Simulation summary

Within RPBE//r2SCAN+rVV10, the reaction Si-H* + Si2H6 → Si-SiH3* + SiH4 (ligand exchange on a hydrogen-ended surface) on Si(100)-(2×1), with one H on each dimer atom (1.18 nm² cell) (remark: not checked against measurements) is found to have an adsorption energy before reaction (negative if bound) of 0.40 eV, a reaction energy (from the separated reactants to the separated products) of -0.11 eV, a reaction energy (from the separated reactants to the adsorbed products, before desorption) of 0.08 eV and a desorption energy of the gaseous product of -0.19 eV.
Within HSE06-D3(BJ)//r2SCAN+rVV10, the etch step (*O)3TiF + HCl(g) → (*O)2TiClF···*OH (HCl adding across the Ti-O back bond; Ti in place of the reacting Si atom) on OH-terminated SiO2(101) (α-cristobalite, single silanols, 4.9 OH nm⁻²) (1.63 nm² supercell) (remark: not checked against measurements) is found to have an adsorption energy before reaction (negative if bound) of -0.49 eV, a reaction energy (from the separated reactants to the product) of -0.32 eV and a reaction energy (from the separated reactants to the product, at the best site found) of -0.70 eV.
Within rev-vdW-DF2//r2SCAN+rVV10, the etch step F2(g) → 2 F (together on a further Si), with the surface's Ge-Si and Si-F parted (the first reaction of F2 near the Ge-Si back bond of (*Si)GeF3; once the site has reacted with 2 F2) on (100)-(2×1) Si0.5Ge0.5 with one F on each dimer atom (initial first coordination shell of one Si: Si at 2.35, 2.37, 2.37 Å and Ge at 2.38 Å, in-plane cell area 1.22 nm²) (remark: not checked against measurements; one random arrangement of the alloy) is found to have an adsorption energy before reaction (negative if bound) of -0.10 eV and a reaction energy (from the separated reactants to the product) of -6.51 eV.